Calculated properties

- LiYS2 [I41/amd]: MS0 volume 20.6 Å³/atom
- IrLiNa₂Cl₆ [R3, #146], substitutional Pb on the Na site (site 1 of 2), substitution level 1/8: DFT-r2SCAN net spin moment of the cell 1 μB, largest spin moment on one atom 0.197 μB
- AgPdY₂ [P4/mmm, #123], neutral C at an interstitial site, 32-atom supercell, elemental reference states: r2SCAN+SOC defect formation energy 0.08 eV
- PtCoFe₂ [I4̄m2, #119]: DFT-PBEsol lowest optical phonon at the zone centre (negative if imaginary) 157.2 cm⁻¹
- SnGaPt₄ [P4/mmm, #123], neutral Sn monovacancy, 24-atom supercell, elemental reference states: DFT-HSE06 (remark: doubtful: it includes the strain energy of another functional's geometry) defect formation energy 4.22 eV
- InAlS3 [C2/m], sheet, 2 layers: DFT (LDA) computed smallest direct gap 1.457 eV
- AgAu₂Mg₂ [P4/mbm, #127], (101) surface, 11.9 Å thick: HISS computed band gap 0.00 eV
- TaCr2 [Fd-3m], Au substituting for Ta, 1 in 8: HSE12s density of states within about 0.4 eV of the Fermi level 0.536 states/eV per atom
- Sr4Li4Cu3AgO8 [Pm]: DFT-r2SCAN hole mass (harmonic mean over directions) 1.071 m_e, energy of mixing from SrLiCuO2 and SrLiAgO2 in the P-4m2 structure -9.280 meV/atom
- GaAlPd₄S₆ [P1, #1]: DFT-HSE06 (remark: doubtful: it includes the strain energy of another functional's geometry) energy of formation -0.60 eV/atom
- ilmenite MnCoO₃, neutral Mn monovacancy, cell size N_atoms = 40: DFT-PBEsol (remark: doubtful: the moment doesn't fit the electron count, so bands are partly filled on this k-mesh) density of states within about 0.4 eV of the Fermi level 0.581 states/eV per atom, spin polarisation near the Fermi level 1.06 %, net spin moment of the cell 14.79 μB, largest spin moment on one atom 2.357 μB
- CsKZnSn [Ama2]: DFT-r2SCAN lattice constant a 6.804 Å, lattice constant b 8.243 Å, lattice constant c 11.48 Å, density 3.673 g/cm³, mean distance to the nearest neighbour 3.186 Å, shortest distance between two atoms 2.584 Å
- Ga₈TeSe₄S₃ [P3m1, #156], substitutional Sn on the Ga site (site 1 of 8), substitution level 1/24: r2SCAN+rVV10 (remark: doubtful) net spin moment of the cell 0.250 μB, largest spin moment on one atom 0.052 μB
- Cu2ZnSnSe4 [I-42m], Pd substituting for Sn, 1 in 4: DFT-r2SCAN lattice constant a 5.695 Å, lattice constant c 11.19 Å, mean distance from the doped site to its 4 nearest neighbours 2.459 Å, change in volume per atom -1.889 %
- Ni2In3 [P-3m1], Ta substituting for In (6-fold site), 1 in 18: DFT-PBEsol density of states within about 0.4 eV of the Fermi level 0.382 states/eV per atom
- quadruple perovskite Mn₄Cu₃CaO₁₂, substitutional Fe on the Mn site, 12.5% Fe substitution: DFT-r2SCAN net spin moment of the cell 31 μB, largest spin moment on one atom 3.835 μB
- Ta3Nb3Pt2 [R32]: DFT-r2SCAN lattice constant a 7.304 Å, lattice constant c 8.964 Å, density 14.58 g/cm³, mean distance to the nearest neighbour 2.651 Å, shortest distance between two atoms 2.584 Å
- CrLiRbO₄ [P31c, #159], substitutional F on the O site (5-fold site), substitution level 1/24: DFT-r2SCAN lattice constant a 5.383 Å, lattice constant c 9.164 Å, mean distance from the doped site to its nearest neighbour 1.822 Å, change in volume per atom 0.414 %
- Li2Ba2ZrS5 [C2/m]: PET-OMat-S (machine-learned potential) bulk modulus 41 GPa
- InLaOSe₂ [Aem2, #39], (110) surface, 10.6 Å thick: PET-OMAD-S+D3(BJ) (machine-learned potential) surface energy 0.80 J/m2
- Ta4VNi [Amm2]: r2SCAN-L (remark: doubtful: it includes the strain energy of another functional's geometry) energy of mixing from V5Ni and Ta5Ni in the Cmmm structure 2.441 meV/atom
- Na2PdSe2 [Cmc21], (100) surface, 7.4 Å film: SCAN+rVV10 ionization energy 3.87 eV
- BaO3 [Aea2], (010) surface, 7.1 Å film: PET-OMat-S (machine-learned potential) surface energy 0.36 J/m2
- AlNi₅Se₂, neutral antisite Se on the Ni sublattice (10-fold site) in a sheet, cell size N_atoms = 32: DFT (LDA) (remark: doubtful) work function 4.89 eV
- SnCo₄Sb₁₂ [Im3̄, #204], neutral Co monovacancy, cell size N_atoms = 34: optB86b-vdW density of states within about 0.4 eV of the Fermi level 0.425 states/eV per atom
- Se [Cmcm, #63], (010) surface, 7.8 Å thick: DFT-PBEsol work function 4.97 eV; vs measured: Se (gray, P3121): work function 5.9 eV (listed as electronic, not thermal, work function)
- Ag₃RhCa₄ [R3̄m, #166], neutral Ag monovacancy (next to 3 Ag, 8 Ca and 3 Rh), cell size N_atoms = 32: DFT-PBEsol density of states within about 0.4 eV of the Fermi level 0.510 states/eV per atom
- MgB [R-3m], (11-20) surface, 6.2 Å film: vdW-DF3-opt1 computed band gap 0.00 eV
- Al₃Pt₅ [Pbam, #55], substitutional Tl on the Al site (next to 2 Al and 10 Pt), substitution level 1/12: DFT-HSE06 substitution energy 2.80 eV
- rutile GeO₂ [P4₂/mnm, #136], substitutional Au on the Ge site, substitution level 1/8: DFT-HSE06 (remark: doubtful: it includes the strain energy of another functional's geometry) substitution energy 7.68 eV
- Ga₂Si₂O₇ [C2/m, #12]: DFT-PBEsol hole mass (harmonic mean over directions) 1.540 m_e, shear modulus (Hill average) 60.83 GPa, Young's modulus (Hill average) 164.4 GPa, Poisson's ratio (Hill average) 0.351, longitudinal speed of sound in a polycrystal 7.704 km/s
- PdPt₄CrP [P4/mmm, #123], neutral P interstitial, cell size N_atoms = 28: DFT-PBEsol density of states within about 0.4 eV of the Fermi level 0.680 states/eV per atom, spin polarisation near the Fermi level 52.60 %, net spin moment of the cell 12.53 μB, largest spin moment on one atom 2.971 μB